Simulation summary

La<sub>2</sub>Rh (R-3m, No. 166)
functional: DFT-LDA
near-Fermi-level density of states (DOS, window half-width ≈ 0.2 eV): 1.063 states/eV per atom
mean carrier speed at the Fermi energy: 3.729 10⁵ m/s